formula & case & functional & remark & result \\
\hline
clean Cu(111) & reaction HfCl4 → HfCl3* + Cl* at a full inhibitor layer of 1-hexene (bound by BuCHCH2 → C6H11* + ½ H2; 2.7 per nm²), lateral cell area 1.48 nm², under 10 Pa of gas & transition-state theory on optB88-vdW//r2SCAN+rVV10 & not checked against measurements; the inhibitors move aside, over an unknown barrier; the top may be a constrained point on the way into the layer; with estimated vibrations & log10 of the rate constant from the adsorbed state in s⁻¹ at 250 °C 11.0; log10 of the back-reaction rate constant in s⁻¹ at 250 °C 10.1; log10 of forward reaction events per site per second at 250 °C, disregarding the reverse reaction 4.0 \\
H/Si(100)-(2×1) at one H per dimer atom & reaction Si-H* + Mo(NtBu)2(NMe2)2 → Si-NMe2* + MoH(NtBu)2(NMe2) (Mo(NtBu)2(NMe2)2 = bis(tert-butylimido)bis(dimethylamido)molybdenum), 2.36 nm² supercell & r2SCAN+rVV10 & - & Si–N separation at the saddle point for the bond that forms 2.58 Å; Mo–H separation at the saddle point for the bond that forms 2.58 Å; d$_{TS}$(Si–H) of the bond cleaved in the reaction 1.50 Å; TS imaginary frequency (lower bound) 92 1/cm \\
α-cristobalite SiO2(101) with 4.9 NH2 per nm² & reaction N-H* + MoOCl4 → N-MoOCl3* + HCl, 1.63 nm² cell, gas at 10 Pa & transition-state theory on HSE06-D3(BJ)//r2SCAN+rVV10 & r2SCAN+rVV10 missed its lab check on sticking probabilities; the adsorbed by-product has given its proton to another atom; the slab has a lower form; the surface is metastable, as it has a lower form & log10 of the net rate per site in s⁻¹ at 150 °C, ignoring competing reactions 3.7; log10 of the net rate per site in s⁻¹ at 250 °C, ignoring competing reactions 3.7; log10 of the net rate per site in s⁻¹ at 350 °C, ignoring competing reactions 3.1; log10 of the net rate per site in s⁻¹ at 450 °C, ignoring competing reactions 2.5 \\
clean (100)-oriented TiN surface & tricarbonyl(trimethylenemethane)ruthenium adsorbed on a full inhibitor layer of trimethoxy(phenyl)silane (bound by SiPh(OMe)3 → SiC8H11O2* + CH3O*; 1.1 per nm²), 1.78 nm² supercell & transition-state theory on optB88-vdW//r2SCAN+rVV10 & not checked against measurements; the adsorbed precursor has a lower state, perhaps behind a barrier; with estimated vibrations & activation energy of non-dissociative desorption at 250 °C (Arrhenius) 0.95 eV; log10(k$_{des}$/s⁻¹) for molecular desorption at 150 °C 8.3; log10(k$_{des}$/s⁻¹) for molecular desorption at 250 °C 10.5; log10(k$_{des}$/s⁻¹) for molecular desorption at 350 °C 11.9 \\